Computed values

compound & space group & case & theory & effective mass of electrons [m₀] \\
\hline
RbBi2F7 & Cmm2 & - & DFT (PBE) & 0.96 \\
monoclinic Sr$_{2}$TaSbO$_{6}$ & P2$_{1}$/c & - & r2SCAN meta-GGA & 0.58 \\
tetragonal CrSBr & P4$_{2}$/mmc & - & r2SCAN meta-GGA & 0.27 \\
hexagonal RbVBr$_{3}$ & P6$_{3}$/mmc & - & r2SCAN+U+rVV10 & 4.76 \\
rhombohedral LiBiTe$_{2}$ & R$\bar{3}$m & - & r2SCAN meta-GGA & 0.27 \\
orthorhombic KAuS & Cmcm & - & r2SCAN meta-GGA & 0.66 \\
trigonal AlGe$_{2}$Se & P$\bar{3}$m1 & - & r2SCAN meta-GGA & 0.38 \\
tetragonal Lu$_{2}$O$_{2}$IBr & P4/nmm & - & r2SCAN meta-GGA & 2.07 \\
K2MnTe2 & Ibam & - & r2SCAN+rVV10 & 5.82 \\
orthorhombic ZnAlSbSe & Pmm2 & - & r2SCAN meta-GGA & 0.14 \\
rhombohedral MgZrN$_{2}$ & R$\bar{3}$m & - & r2SCAN meta-GGA & 0.39 \\
Cs3TlF4 & Pm-3m & - & r2SCAN meta-GGA & 0.79 \\
Cs2SrTa2O7 & R-3m & - & r2SCAN meta-GGA & 0.59 \\
trigonal Ba$_{2}$MnCd$_{3}$Sb$_{4}$ & P3m1 & - & r2SCAN+rVV10 & 0.14 \\
monoclinic BiSbOS$_{2}$ & P2$_{1}$/m & - & r2SCAN+rVV10 & 0.32 \\
orthorhombic PbBr$_{2}$ & Pnnm & - & r2SCAN meta-GGA & 0.47 \\
trigonal CaMn$_{2}$Sb$_{2}$ & P$\bar{3}$m1 & - & r2SCAN+rVV10 & 0.89 \\
orthorhombic Mg$_{2}$SiO$_{4}$ & Cmc2$_{1}$ & - & r2SCAN meta-GGA & 0.40 \\
tetragonal MgHfN$_{2}$ & I4$_{1}$/amd & - & r2SCAN meta-GGA & 0.28 \\
rhombohedral Ba$_{2}$ThSnO$_{6}$ & R$\bar{3}$ & - & r2SCAN meta-GGA & 0.58 \\
orthorhombic SrSnO$_{3}$ & Imma & - & r2SCAN meta-GGA & 0.34 \\
AgHgScI6 & P312 & - & r2SCAN+rVV10 & 0.25 \\
GaSnO(BO3) & Pnma & - & r2SCAN meta-GGA & 0.84 \\
CsSnI2Cl & Pnma & - & r2SCAN+rVV10 & 0.21 \\
orthorhombic InSnSeCl & Pmn2$_{1}$ & - & r2SCAN meta-GGA & 0.22 \\
trigonal LiAlSb & P$\bar{3}$m1 & - & r2SCAN+rVV10 & 0.35 \\
hexagonal AgNbS$_{2}$ & P6$_{3}$/mmc & - & r2SCAN+rVV10 & 0.43 \\
trigonal SnTa$_{2}$O$_{6}$ & P$\bar{3}$1m & - & r2SCAN+rVV10 & 1.10 \\
hexagonal NaYO$_{2}$ & P6$_{3}$/mmc & carriers: electrons & HSE06 with spin-orbit coupling where it matters & 0.45 \\
trigonal MnBr$_{3}$ & P3$_{1}$ & - & r2SCAN+rVV10 & 3.72 \\
rhombohedral LiCuTeI$_{6}$ & R3 & - & r2SCAN+rVV10 & 2.28 \\
Sr2GaNbO6 & C2/m & - & r2SCAN+rVV10 & 1.92 \\